Calculated properties

Within DFT-LDA, TaIrAgAl [F4̄3m, no. 216] is found to have a ΔH_f of -0.29 eV atom⁻¹.
Within GGA-PBEsol, Ba₃GeO₅ [P4̄3m, no. 215] is found to have a ΔH_f of -2.56 eV atom⁻¹.